With r²SCAN, we obtain for lead on the antimony site in P1 Sb3 Te4 Y8 in #166 (1 in 6) a lattice constant a of 8.660 Å, a lattice constant c of 21.38 Å, a mean distance from the doped site to its 6 nearest neighbours of 3.023 Å and a change in volume per atom of 0.345 %.